First-principles data

crystal	system	method	remark	core-electron binding energy shift ΔCEBE of Zn 2p from the Zn mean in the defect-free film [eV]
InGaZnO₄ in a low-density amorphous state at 5.24 g/cm³	Zn atom (neighbours O at 1.91, 2.00 and 2.14 Å; H at 1.81 Å; nearest metal Ga at 2.83 Å; 1.81 Å from the defect) at an O vacancy holding one H (charge +1; as H on metal; the missing O was bonded to 1 In, 1 Ga and 1 Zn; nearest metals Zn at 1.9 Å, In at 2.2 Å, Zn at 2.7 Å, Ga at 2.9 Å and In at 3.2 Å)	r2SCAN ΔSCF	not checked against measurements; a learned potential made the glass; without the cell's charged background, about 0.2 eV higher per unit of positive charge	0.87